Computed values

Formula  Symmetry  System  Functional  Remark  Result
amorphous InGaZnO4 (cooled at 3 K/ps)  -  O atom (bonded to 2 In and 2 Ga; 3.37 Å from the defect) at interstitial H (charge +1; as a hydroxyl; nearest metals Ga at 2.5 Å, Zn at 2.7 Å, Zn at 2.7 Å, In at 2.8 Å and Zn at 2.8 Å)  HSE06 on r2SCAN geometries  such values missed their lab check; a learned potential made the glass  NQCC C_Q for ¹⁷O -1.96 MHz
HfO2 (hafnium oxide)  P2_1/c  baddeleyite structure, axes a < b < c, β = 100°, in shear on (011) along [100], other stresses relaxed  r2SCAN  -  strain energy at 11.8% shear strain 51.6 meV per atom